single In dopant replacing a host atom 2.2 Å under the Ir(111) surface
functional: rev-vdW-DF2
z(In) − z(top atoms of clean surface): -2.12 Å
off-site relaxation distance of indium: 0.06 Å
d_min(In–Ir): 2.76 Å
Bader charge on In: 0.94 e
largest shift in a host atom's position: 0.12 Å

CoAl(110) slab with one In atom substituted at the Co site 4.1 Å below its Al/Co-terminated surface
functional: rev-vdW-DF2
z(In) − z(top atoms of clean surface): -4.03 Å
off-site relaxation distance of indium: 0.11 Å
d_min(In–Al): 2.60 Å
d_min(In–Co): 2.77 Å
Bader charge on In: -0.84 e
largest shift in a host atom's position: 0.29 Å

stepped Mo(321) with one Mo atom at a depth of 2.3 Å replaced by In
functional: rev-vdW-DF2
z(In) − z(top atoms of clean surface): -2.32 Å
off-site relaxation distance of indium: 0.03 Å
d_min(In–Mo): 2.78 Å
Bader charge on In: 0.05 e
largest shift in a host atom's position: 0.32 Å

indium incorporated at one Si lattice site 6.1 Å beneath the CoSi₂(111) surface (Si-terminated)
functional: rev-vdW-DF2
z(In) − z(top atoms of clean surface): -6.01 Å
off-site relaxation distance of indium: 0.08 Å
d_min(In–Co): 2.45 Å
d_min(In–Si): 2.74 Å
Bader charge on In: 0.48 e
largest shift in a host atom's position: 0.24 Å

single In dopant replacing a host atom 3.6 Å under the Cu(100) surface
functional: rev-vdW-DF2
z(In) − z(top atoms of clean surface): -3.47 Å
off-site relaxation distance of indium: 0.09 Å
d_min(In–Cu): 2.61 Å
Bader charge on In: 0.37 e
largest shift in a host atom's position: 0.19 Å

In in place of one Nb atom 1.2 Å below the Si-terminated NbSi2(10-12) surface, In relaxes off the site
functional: rev-vdW-DF2
z(In) − z(top atoms of clean surface): -0.22 Å
off-site relaxation distance of indium: 1.05 Å
d_min(In–Si): 2.83 Å
d_min(In–Nb): 3.21 Å
Bader charge on In: 0.34 e
largest shift in a host atom's position: 0.88 Å

In substituting for one Ru atom at a depth of 0.2 Å in Ru/Si-terminated RuSi(110) (CsCl structure), indium relaxes away from the ideal site
functional: rev-vdW-DF2
z(In) − z(top atoms of clean surface): 0.98 Å
off-site relaxation distance of indium: 1.15 Å
d_min(In–Si): 2.87 Å
d_min(In–Ru): 2.94 Å
Bader charge on In: 0.47 e
largest shift in a host atom's position: 0.22 Å

single In dopant replacing a host atom 2.3 Å under the Pt(111) surface
functional: rev-vdW-DF2
z(In) − z(top atoms of clean surface): -2.17 Å
off-site relaxation distance of indium: 0.13 Å
d_min(In–Pt): 2.79 Å
Bader charge on In: 1.07 e
largest shift in a host atom's position: 0.09 Å